DFT results

According to SevenNet-l3i5 (machine-learned potential), intermetallic Mn3Ag11 (space group #12) (remark: without LO-TO splitting) has a highest-frequency Γ mode without LO–TO splitting of 163 1/cm.
According to DFT (PBEsol), B2Al4As5P (space group P3m1) (remark: without LO-TO splitting) has a highest-frequency Γ mode without LO–TO splitting of 673 1/cm.